Q: What does DFT (r2SCAN) give for CdHg3SeTe3 [Cm]?
A: The calculated density is 7.190 g/cc, the average nearest-neighbor distance is 2.769 Å, the lattice constant a is 16.95 Å, the b is 4.575 Å, the lattice parameter c is 7.915 Å and the β (conventional cell) is 117.7 degrees.

Q: What does DFT-PBEsol give for monoclinic Ge₃O₈Ti [P2]?
A: The calculated density is 5.745 g/cc, the average nearest-neighbor distance is 1.873 Å, the lattice constant a is 4.403 Å, the b is 5.369 Å, the lattice parameter c is 4.816 Å and the β (conventional cell) is 91.01 degrees.